| compound | symmetry | case | method | remark | result |
|---|---|---|---|---|---|
| tetragonal BeCdGeO4 | I-4, tetragonal | - | HSE | - | hole mass (harmonic mean over directions) 1.734 m_e |
| tetragonal KNa2AsO4 | I-42m, tetragonal | - | GGA-PBEsol | - | shear modulus (Hill average) 20.78 GPa; Young's modulus (Hill average) 53.84 GPa; elastic constant C11 101.8 GPa; elastic constant C12 23.71 GPa; elastic constant C13 34.24 GPa |
| rhombohedral Pt2Cu3 | R-3m, rhombohedral | (0001)-plane biaxial strain: +2.4% | GGA-PBEsol | - | density of states within about 0.2 eV of the Fermi level 0.402 states/eV per atom; energy relative to the unstrained cell 16.49 meV/atom; mean in-plane stress, positive in tension 7.936 GPa |
| Ag2LaAs2 | P-3m1 | on the lattice of Mg2LaAs2 | r²SCAN | - | resistivity times mean free path, ρλ (along c) 17.54 10⁻¹⁶ Ω m² |
| trigonal ordered Sn0.25Si0.75 | P-3m1, trigonal | at a pressure of 3 GPa | HSE | - | theoretical band gap 0.40 eV |
| Ca2PI | P-3m1 | - | PET-OMat-S (machine-learned potential) | - | bulk modulus 31 GPa |
| SnTiGe2Te2 | P4mm | - | rev-vdW-DF2 | - | density of states within about 0.2 eV of the Fermi level 0.466 states/eV per atom |
| tetragonal CoPt2Pd | P4/mmm, tetragonal | - | EAM (force field) | - | bulk modulus 252 GPa |
| TaIrPtNi | I-4m2 | - | BEEF-vdW | without LO-TO splitting | top optical phonon 202 cm⁻¹ |
| rhombohedral YCd2PO6 | R-3, rhombohedral | - | HISS | - | lowest optical phonon at the zone centre (negative if imaginary) 70.05 cm⁻¹ |
| NaBaSF | P4/nmm | - | r²SCAN | without LO-TO splitting | top optical phonon 322 cm⁻¹ |
| orthorhombic RuGa2 | Fddd, orthorhombic | - | SCAN+rVV10 | - | volume 13.7 Å³ per atom |
| monoclinic TaNbPt2S6Se2 | Cm, monoclinic | - | rMS-RPBEl | - | density of states within about 0.4 eV of the Fermi level 0.400 states/eV per atom |
| rhombohedral GaSbO3 | R3m, rhombohedral | at a pressure of 1.5 GPa | r²SCAN | without LO-TO splitting | top optical phonon 694 cm⁻¹ |
| orthorhombic TiWN2 | Pmmn, orthorhombic | - | r²SCAN | - | density 11.09 g/cm³; mean distance to the nearest neighbour 2.129 Å; lattice constant a 2.868 Å; lattice constant b 5.456 Å; lattice constant c 4.971 Å; mean distance from the W site to its 6 nearest neighbours 2.132 Å |
| orthorhombic La4O4TeS | Cmmm, orthorhombic | - | GGA-PBEsol | - | longitudinal speed of sound in a polycrystal 4.275 km/s; transverse speed of sound in a polycrystal 2.180 km/s; elastic Debye temperature 266.0 K |